First-principles data

Within DD-PBE0 on HSE06 geometries, a substitutional S impurity at the Si site (SSi) in 4H-silicon carbide (4H polytype, charge -1, spin 1/2, on the quasi-cubic site of Si, about Cs symmetry, nucleus: Si with 4 C at 1.88 to 1.89 Å, 1.88 Å from the atom with the most spin, mean of 2 alike) (remark: the isotropic part lacks core polarization) is found to have an isotropic ²⁹Si hyperfine coupling a of 8.51 MHz and an axial ²⁹Si hyperfine coupling b (A∥ = a + 2b) of -1.07 MHz. A defect pair of an Au substitutional and a Sn substitutional (AuSi–SnSi) in diamond cubic silicon (charge +1, spin 1, about C3v symmetry, nucleus: Si with 4 Si at 2.36 to 2.37 Å, 5.73 Å from the atom with the most spin, mean of 3 alike) was studied in r²SCAN on HSE06 geometries (remark: the ground state is unsure; the isotropic part lacks core polarization), where its isotropic ²⁹Si hyperfine coupling a equals -6.74 MHz and its axial ²⁹Si hyperfine coupling b (A∥ = a + 2b) equals -1.66 MHz.